Calculated properties

| Compound | System | Theory | Remark | Result |
|---|---|---|---|---|
| O vacancy next to 2 substitutional N on 2 neighboring O sites, near the interface of amorphous HfO2 on amorphous InGaZn4O7 | a-InGaZn4O7 side of interface 1, d = 0.6 Å | HSE06 | one site in one model; the defect moves or rebonds away from this site | net spin moment (charge state +2) 0.00 μB |
| O vacancy close to the SiO2/GaN interface for the two polar orientations of GaN | 1.4 Å inside the a-SiO2 layer, measured from interface 2 with the N-face (000-1) of GaN, site bonded to 2 Si atoms | HSE06 | one site in one model | net spin moment (charge state +2) 0.00 μB; shortest distance across the vacancy, Si-Si (charge state +2) 4.12 Å |
| near-interface O vacancy with incorporated NH in model 2 of the a-SiO2/a-InGaZnO4 stack | a-InGaZnO4 side of interface 1, d = 2.3 Å | HSE06 | one site in one model; the passivant doesn't stay bonded at the defect | net spin moment (charge state +2) 0.00 μB |
| N vacancy close to the Si3N4/Al0.25Ga0.75N interface for the two polar orientations of Al0.25Ga0.75N | 0.8 Å into Al0.25Ga0.75N from interface 2, N-polarity (000-1) face of Al0.25Ga0.75N touching Si3N4, 3 bonds to Ga and 1 to Si | HSE06 | one site in one model | net spin moment (charge state -2) 1 μB; shortest distance across the vacancy, Si-Ga (charge state -2) 2.36 Å; largest Hirshfeld spin of one atom, on Ga (charge state -2) 0.26 μB |
| V_O centre in the near-interface region of the Al2O3/4H-SiC(0001) system | 0.5 Å into the amorphous Al2O3 from interface 2, the C face, (000-1), of 4H-SiC against Al2O3, at a site bonded to 1 Al + 1 C | HSE06 | one site in one model | net spin moment (charge state +1) 1 μB; shortest distance across the vacancy, C-Al (charge state +1) 4.07 Å; largest Hirshfeld spin of one atom, on C (charge state +1) 0.59 μB |
| C vacancy with 3 N in place of 3 Si beside it near the interface of SiO2 on the polar faces of 4H-SiC | at a depth of 3.8 Å in 4H-SiC, measured from interface 1 between its Si face (0001) and SiO2 | HSE06 | one site in one model | net spin moment (charge state 0) 1 μB; largest Hirshfeld spin of one atom, on Si (charge state 0) 0.44 μB |
| Si dangling bond (backed by two N and one O) with Sb in place of the Si near the interface of SiO2 on Si3N4 | a-Si3N4 side of interface 2, d = 0.7 Å | HSE06 | one site in one model | net spin moment (charge state 0) 0.00 μB; length of the Sb atom's shortest bond, to O (charge state 0) 1.98 Å; intrinsic atomic orbital (IAO) charge of the Sb atom (charge state 0) 1.38 e |
| hydrogen adatom on free-standing single-layer 1T-SnSe2 | - | HSE06 | such sites, shapes and spins missed their lab check | net spin moment (charge +1) 0.0 μB; distance from the H atom to its nearest neighbour, Se (charge +1) 1.47 Å; height of the H atom above the sheet's outer atomic plane (charge +1) 1.06 Å; Bader charge of the H atom (charge +1) -0.03 e; net spin moment (charge -1) 0.0 μB; distance from the H atom to its nearest neighbour, Se (charge -1) 1.50 Å |
| C_Se in free-standing puckered monolayer SnSe | - | HSE06 | such sites, shapes and spins missed their lab check | net spin moment (charge +2) 0.0 μB; distance from the C atom to its nearest neighbour, Se (charge +2) 1.97 Å; Bader charge of the C atom (charge +2) -1.27 e; net spin moment (charge +1) 1 μB; distance from the C atom to its nearest neighbour, Se (charge +1) 1.93 Å; Bader charge of the C atom (charge +1) -1.23 e |
| O vacancy with 2 added F atoms near the amorphous HfO2/amorphous In2O3 interface | a-HfO2 side of interface 1, d = 2.0 Å | HSE06 | one site in one model | net spin moment (charge state +1) 1 μB; largest Hirshfeld spin of one atom, on O (charge state +1) 0.72 μB |
| three-Ga-backed N dangling-bond trap near Si3N4 on polar-face GaN | depth 1.0 Å in the GaN, N-polar (000-1) face against Si3N4, interface 2 | HSE06 | one site in one model | net spin moment (charge state 0) 1 μB; length of the N atom's shortest bond, to Ga (charge state 0) 1.91 Å; intrinsic atomic orbital (IAO) charge of the N atom (charge state 0) -0.60 e; largest Hirshfeld spin of one atom, on N (charge state 0) 0.70 μB |
| S_ad on free-standing ML 2H-WS2 | - | HSE06 | such sites, shapes and spins missed their lab check | net spin moment (charge 0) 0.0 μB; net spin moment (charge -1) 1 μB |
| interstitial H near the interface of Al2O3 on Al0.25Ga0.75N(0001) | 5.0 Å into the Al0.25Ga0.75N from interface 2, the N face, (000-1), of Al0.25Ga0.75N against Al2O3, bonded to 1 Ga + 1 N at charge +1, bonded to 1 Al + 2 Ga at charge -1 | HSE06 | one site in one model | net spin moment (charge state -1) 0.00 μB; length of the H atom's shortest bond, to Al (charge state -1) 1.733 Å; intrinsic atomic orbital (IAO) charge of the H atom (charge state -1) -0.27 e |
| substitutional O on the Se sublattice next to an adjacent V_Se in the same Se sublayer of unsupported monolayer 2H-MoSe2 | - | HSE06 | such sites, shapes and spins missed their lab check | net spin moment (charge +1) 1 μB; distance from the O atom to its nearest neighbour, Mo (charge +1) 2.00 Å; Bader charge of the O atom (charge +1) -1.10 e; net spin moment (charge 0) 0.0 μB; distance from the O atom to its nearest neighbour, Mo (charge 0) 2.02 Å; Bader charge of the O atom (charge 0) -1.10 e |
| O vacancy with added F near the amorphous HfO2/amorphous Al2O3 interface | a-Al2O3 side of interface 1, d = 0.1 Å | HSE06 | one site in one model | net spin moment (charge state +1) 0.00 μB; length of the F atom's shortest bond, to Al (charge state +1) 1.909 Å; intrinsic atomic orbital (IAO) charge of the F atom (charge state +1) -0.49 e |
| near-interface interstitial H atom in the Al2SiO5-on-GaN(0001) stack | 5.1 Å into the GaN from interface 2, the N face, (000-1), of GaN against Al2SiO5, bonded to 1 Ga + 1 N at charge +1, bonded to 3 Ga at charge -1 | HSE06 | one site in one model | net spin moment (charge state -1) 0.00 μB; length of the H atom's shortest bond, to Ga (charge state -1) 1.778 Å; intrinsic atomic orbital (IAO) charge of the H atom (charge state -1) -0.24 e |